Calculated properties

Formula & System & Method & Remark & Result \\
\hline
bimolecular gas-phase insertion step SiHCl + HfCl$_{4}$ → Hf(SiHCl$_{2}$)Cl$_{3}$ & - & PW6B95-D3(BJ)//ωB97X-D3(BJ) & the same calculation in ωB97M-V missed its lab check on transition metals' reaction enthalpies; the bond is only partly broken in the product & reaction enthalpy at 298 K -93.1 kJ/mol \\
gas-phase ligand exchange between BBr$_{3}$ and SiH(CH$_{3}$)$_{3}$ to form BHBr$_{2}$ and SiBr(CH$_{3}$)$_{3}$ & - & ωB97M-V//ωB97X-D3(BJ) & not checked against measurements & reaction enthalpy at 298 K -50.4 kJ/mol; Gibbs energy of reaction at 100 °C and 1 bar -53.8 kJ/mol; Gibbs energy of reaction at 200 °C and 1 bar -54.7 kJ/mol; Gibbs energy of reaction at 300 °C and 1 bar -55.6 kJ/mol; Gibbs energy of reaction at 400 °C and 1 bar -56.6 kJ/mol \\
the gas-phase protolysis Rh(acac)(cod) + (CH3)3CNH2 → Rh((CH3)3CNH)(cod) + Hacac & Hacac: acetylacetone (enol), acac: acetylacetonate, cod: 1,5-cyclooctadiene & ωB97M-V//ωB97X-D3(BJ) & this method missed its lab check on transition metals' reaction enthalpies & reaction enthalpy at 298 K 156.1 kJ/mol; Gibbs energy of reaction at 100 °C and 1 bar 151.3 kJ/mol; Gibbs energy of reaction at 200 °C and 1 bar 150.2 kJ/mol; Gibbs energy of reaction at 300 °C and 1 bar 149.2 kJ/mol; Gibbs energy of reaction at 400 °C and 1 bar 148.2 kJ/mol \\
gas-phase abstraction Al(CH3CH(CH3)O)(CH3)2 + O → Al(CH3CH(CH3)O)(CH2)(CH3) + OH & - & CCSD(T)//ωB97X-D3(BJ) & - & reaction enthalpy at 298 K -13.1 kJ/mol \\
homogeneous gas-phase silylation step IrCl3 + SiH2Cl2 → Ir(SiHCl2)Cl2 + HCl & - & ωB97M-V//ωB97X-D3(BJ) & not checked against measurements; strong spin-orbit coupling is left out & reaction enthalpy at 298 K -97.6 kJ/mol; Gibbs energy of reaction at 100 °C and 1 bar -89.2 kJ/mol; Gibbs energy of reaction at 200 °C and 1 bar -86.4 kJ/mol; Gibbs energy of reaction at 300 °C and 1 bar -83.6 kJ/mol; Gibbs energy of reaction at 400 °C and 1 bar -80.8 kJ/mol \\
SiF$_{4}$(g) + Si(CH$_{3}$)$_{3}$(N(CH$_{3}$)$_{2}$)(g) → SiF$_{3}$N(CH$_{3}$)$_{2}$(g) + SiF(CH$_{3}$)$_{3}$(g) & - & CCSD(T)//ωB97X-D3(BJ) & not checked against measurements & reaction enthalpy at 298 K -26.5 kJ/mol \\
the gas-phase insertion InCl3 + SiHCl → In(SiHCl2)Cl2 & - & CCSD(T)//ωB97X-D3(BJ) & - & reaction enthalpy at 298 K -208.4 kJ/mol \\
vapor-phase conversion of RuF5 and SiCl4 into RuClF4 and SiCl3F by exchange of ligands & - & ωB97M-V//ωB97X-D3(BJ) & not checked against measurements & reaction enthalpy at 298 K -111.4 kJ/mol; Gibbs energy of reaction at 100 °C and 1 bar -114.7 kJ/mol; Gibbs energy of reaction at 200 °C and 1 bar -115.7 kJ/mol; Gibbs energy of reaction at 300 °C and 1 bar -116.6 kJ/mol; Gibbs energy of reaction at 400 °C and 1 bar -117.5 kJ/mol \\
the gas-phase reaction CH2CNCCH → CHCNC + CH2 & - & RPBE//PBE0-D3(BJ) & not checked against measurements & reaction enthalpy at 298 K 397.7 kJ/mol \\
gas-phase reaction CpRh(CO)2 + CH$_{3}$CH$_{2}$OH → Rh(CH$_{3}$CH$_{2}$O)(CO)$_{2}$ + C5H6 & - & CCSD(T)//ωB97X-D3(BJ) & the same calculation in ωB97M-V missed its lab check on transition metals' reaction enthalpies & reaction enthalpy at 298 K 156.5 kJ/mol \\
gas-phase addition Mo((CH3)3CN)2(N(CH3)2)2 + BH3 → MoH(BH2NC(CH3)3)((CH3)3CN)(N(CH3)2)2 & - & ωB97M-V//ωB97X-D3(BJ) & not checked against measurements; a species has a lower, rearranged form & reaction enthalpy at 298 K -96.1 kJ/mol; Gibbs energy of reaction at 100 °C and 1 bar -29.4 kJ/mol; Gibbs energy of reaction at 200 °C and 1 bar -12.1 kJ/mol; Gibbs energy of reaction at 300 °C and 1 bar 4.9 kJ/mol; Gibbs energy of reaction at 400 °C and 1 bar 21.7 kJ/mol \\
Rh(C$_{2}$H$_{4}$)$_{2}$(acac) + PH$_{3}$ → RhH(C$_{2}$H$_{4}$)$_{2}$(acac)(PH$_{2}$) (gas phase, oxidative addition) & acac: acetylacetonate & PW6B95-D3(BJ)//ωB97X-D3(BJ) & the same calculation in ωB97M-V missed its lab check on transition metals' reaction enthalpies & reaction enthalpy at 298 K 28.1 kJ/mol \\
gas-phase ligand exchange between ZrH$_{2}$F$_{2}$ and SiH$_{4}$ to form ZrH$_{3}$F and SiH$_{3}$F & - & r2SCAN-D4//ωB97X-D3(BJ) & not checked against measurements & reaction enthalpy at 298 K 125.0 kJ/mol \\
the gas-phase reaction Hf(CH3)2Cp2 + Si(OH)3(Si(OH)3) → Hf(Si(OH)3)(CH3)2Cp + Si(OH)3(cyclo[CHCHCHCHCH]) & second reactant: a molecular model of an oxygen vacancy, which is an Si-Si bond; surface modeled: silica & r2SCAN-D4//ωB97X-D3(BJ) & not checked against measurements; the new group bends back onto the metal, which a surface may not allow & reaction enthalpy at 298 K 156.6 kJ/mol \\
the gas-phase protolysis Ru(C2H5)Cp(CO)2 + CH3SH → Ru(CH3S)Cp(CO)2 + C2H6 & - & r2SCAN-D4//ωB97X-D3(BJ) & the same calculation in ωB97M-V missed its lab check on transition metals' reaction enthalpies & reaction enthalpy at 298 K -79.7 kJ/mol \\
gas-phase silylation Ti(N(CH3)2)2Cl2 + Si2H6 → Ti(N(CH3)2)2(SiH3)Cl + SiH3Cl & - & r2SCAN-D4//ωB97X-D3(BJ) & not checked against measurements & reaction enthalpy at 298 K 100.0 kJ/mol \\
gas-phase oxidative addition MoHCp(CO)2 + CH3OH → MoH2(CH3O)Cp(CO)2 & - & PW6B95-D3(BJ)//ωB97X-D3(BJ) & the same calculation in ωB97M-V missed its lab check on transition metals' reaction enthalpies; a species has a lower, rearranged form & reaction enthalpy at 298 K -39.9 kJ/mol \\
gas-phase ligand exchange between Rh(CH$_{2}$CHCH$_{2}$)$_{3}$ and TiCl$_{4}$ to form Rh(CH$_{2}$CHCH$_{2}$)$_{2}$Cl and Ti(CH$_{2}$CHCH$_{2}$)Cl$_{3}$ & - & r2SCAN-D4//ωB97X-D3(BJ) & not checked against measurements & reaction enthalpy at 298 K 87.0 kJ/mol \\
gas-phase ligand exchange between MoH(O)$_{2}$Br and SiH$_{4}$ to form MoH$_{2}$(O)$_{2}$ and SiH$_{3}$Br & - & r2SCAN-D4//ωB97X-D3(BJ) & not checked against measurements & reaction enthalpy at 298 K 78.2 kJ/mol \\
gas-phase ligand exchange between IrF$_{6}$ and Ga(CH$_{3}$)$_{3}$ to form Ir(CH$_{3}$)F$_{5}$ and Ga(CH$_{3}$)$_{2}$F & - & PW6B95-D3(BJ)//ωB97X-D3(BJ) & not checked against measurements; strong spin-orbit coupling is left out & reaction enthalpy at 298 K -133.2 kJ/mol \\
protolytic elimination of HBr from BBrF$_{2}$ + HF to form BF$_{3}$ in the gas phase & - & PBE0-D3(BJ)//ωB97X-D3(BJ) & - & reaction enthalpy at 298 K -74.4 kJ/mol \\
protolytic elimination of HBr from ScBr$_{2}$F + HF to form ScBrF$_{2}$ in the gas phase & - & r2SCAN-D4//ωB97X-D3(BJ) & the same calculation in ωB97M-V missed its lab check on transition metals' reaction enthalpies & reaction enthalpy at 298 K -20.1 kJ/mol \\
gas-phase oxidative addition Ir(EtCp)(CO) + NH3 → IrH(EtCp)(NH2)(CO) & - & PW6B95-D3(BJ)//ωB97X-D3(BJ) & the same calculation in ωB97M-V missed its lab check on transition metals' reaction enthalpies; strong spin-orbit coupling is left out & reaction enthalpy at 298 K -133.9 kJ/mol \\
the gas-phase silylation SiH3N(CH3)2 + Si2Cl6 → SiH3SiCl3 + SiCl3N(CH3)2 & - & ωB97M-V//ωB97X-D3(BJ) & not checked against measurements & reaction enthalpy at 298 K -37.2 kJ/mol; Gibbs energy of reaction at 100 °C and 1 bar -43.0 kJ/mol; Gibbs energy of reaction at 200 °C and 1 bar -45.0 kJ/mol; Gibbs energy of reaction at 300 °C and 1 bar -47.1 kJ/mol; Gibbs energy of reaction at 400 °C and 1 bar -49.3 kJ/mol \\